Within DFT (LDA), La$_6$MoO$_{12}$ in R-3, #148 (remark: doubtful: it includes the strain energy of another functional's geometry) is found to have an enthalpy of formation of -3.5 eV atom⁻¹. F$_5$SrY in C2/c, #15 was studied in PET-MAD-S 1.6 (machine-learned potential), where its enthalpy of formation equals -4.4 eV atom⁻¹. Within DFT (LDA), Hg$_3$Te$_7$Zn$_4$ in R3m, #160 (R3m configuration, 29% heteroatomic pairs) (remark: doubtful: it includes the strain energy of another functional's geometry) is found to have an enthalpy of formation of -0.2 eV atom⁻¹. AlCdMg$_6$ in P4/mmm, #123 was studied in OFR2, where its enthalpy of formation equals 0.0 eV atom⁻¹. Ag$_2$AuSn$_3$ in P6$_3$/mmc, #194 was studied in MS2 (remark: doubtful: it includes the strain energy of another functional's geometry), where its enthalpy of formation equals -0.1 eV atom⁻¹. Within DFT-HSE06, Hg$_2$Mg$_3$S$_5$ in I-4m2, #119 (remark: doubtful: it includes the strain energy of another functional's geometry) is found to have an enthalpy of formation of -1.0 eV atom⁻¹. Within BLYP, Cu$_3$PtRuTa in Cm, #8 (Cm configuration, 33% heteroatomic pairs) (remark: doubtful: it includes the strain energy of another functional's geometry) is found to have an enthalpy of formation of 0.0 eV atom⁻¹. hydrogen iodide in Pnma, #62 was studied in PET-OMat-S+D3(BJ) (machine-learned potential), where its enthalpy of formation equals -0.2 eV atom⁻¹. Cd$_2$Mg$_2$Sr in I4/mmm, #139 was studied in DFT-HSE06, where its enthalpy of formation equals -0.2 eV atom⁻¹. Within DFT-r2SCAN, PtVGeSi in P4mm is found to have an enthalpy of formation of -0.3 eV atom⁻¹. Within MACE-MPA-0 (machine-learned potential), CrB-type GaLa is found to have an enthalpy of formation of -0.6 eV atom⁻¹. Within BLYP, Cs$_2$F$_6$Ru in P-3m1, #164 is found to have an enthalpy of formation of -2.6 eV atom⁻¹.